Simulation summary

When AlGaSe2 in I4/mcm ((001) plane strained biaxially by +0.5%) is calculated with HSE, the lattice strain perpendicular to the (001) planes is -0.162 %.

When Sn2Ag3Ni3 in P4mm ((001) plane strained biaxially by -2.4%) is calculated with r²SCAN, the lattice strain perpendicular to the (001) planes is 4.900 %.

We ran GGA-PBEsol on GaNi3Co4 in I4/mmm ((001) plane strained biaxially by -1%) and found that its lattice strain perpendicular to the (001) planes is 1.196 %.

When anatase titania ((001) plane strained biaxially by +2%) is calculated with GGA-PBEsol, the lattice strain perpendicular to the (001) planes is -2.783 %.

When ZrTa2Fe3 in P4/mmm (+2.4% biaxial strain in the (001) plane) is calculated with GGA-PBEsol, the lattice strain perpendicular to the (001) planes is -2.548 %.

We ran r²SCAN on Nb5Ta2 in I4/mmm ((001) plane strained biaxially by -1%) and found that its lattice strain perpendicular to the (001) planes is 1.114 %.

We ran r²SCAN on ZnAuNi2 in I4/mmm ((001) plane strained biaxially by -0.75%) and found that its lattice strain perpendicular to the (001) planes is 1.288 %.

We ran r²SCAN on GeSiO4 in I41md ((001) plane strained biaxially by -3%) and found that its lattice strain perpendicular to the (001) planes is 1.873 %.

We ran r²SCAN on BaZnSb2 in P4/nmm (+0.8% biaxial strain in the (001) plane) and found that its lattice strain perpendicular to the (001) planes is -0.662 %.

We ran r²SCAN on tetragonal calcium titanium oxide perovskite ((001) plane strained biaxially by -3%) and found that its lattice strain perpendicular to the (001) planes is 2.065 %.

We ran r²SCAN on Zn4Pt5Co in P4/mmm ((001) plane strained biaxially by +1%) and found that its lattice strain perpendicular to the (001) planes is -1.262 %.

We ran r²SCAN on GaY4Mg3 in P4/mmm ((001) plane strained biaxially by +3%) and found that its lattice strain perpendicular to the (001) planes is -3.251 %.

When Ni2CoFe in I4/mmm ((001) plane strained biaxially by +2.4%) is calculated with r²SCAN, the lattice strain perpendicular to the (001) planes is -2.393 %.

When Au3Pd4V in Fmmm ((001) plane strained biaxially by -1%) is calculated with r²SCAN (remark: doubtful: the cells may be in different spin or electronic states, so their differences needn't come from the stated change), the lattice strain perpendicular to the (001) planes is 1.408 %.

We ran r²SCAN on Mg2K3F7 in I4/mmm ((001) plane strained biaxially by -1%) and found that its lattice strain perpendicular to the (001) planes is 0.609 %.

When PdPt2Ni2Ru in P4/mmm ((001) plane strained biaxially by -1%) is calculated with GGA-PBEsol, the lattice strain perpendicular to the (001) planes is 1.263 %.

When ZnAg2SiS4 in I-4 ((001) plane strained biaxially by -1.5%) is calculated with HSE, the lattice strain perpendicular to the (001) planes is 2.053 %.

We ran HSE on SbGaO2Se in P4mm ((001) plane strained biaxially by +0.75%) and found that its lattice strain perpendicular to the (001) planes is -0.588 %.

When tetragonal RhTi ((001) plane strained biaxially by -2%) is calculated with r²SCAN, the lattice strain perpendicular to the (001) planes is 2.205 %.

When TaZr5Ge4 in P4/m ((001) plane strained biaxially by +2%) is calculated with r²SCAN, the lattice strain perpendicular to the (001) planes is -1.910 %.

We ran r²SCAN on Hg5Cu4Mn in P4/mmm ((001) plane strained biaxially by +2.4%) and found that its lattice strain perpendicular to the (001) planes is -4.076 %.

We ran GGA-PBEsol on Zr2CuSb3 in P-4m2 ((001) plane strained biaxially by +1%) and found that its lattice strain perpendicular to the (001) planes is -0.859 %.

When Ag8Au in I4/mmm ((001) plane strained biaxially by +1%) is calculated with r²SCAN, the lattice strain perpendicular to the (001) planes is -1.418 %.

We ran GGA-PBEsol on Ga2AuRh4Fe in P4/mmm ((001) plane strained biaxially by +3%) and found that its lattice strain perpendicular to the (001) planes is -5.407 %.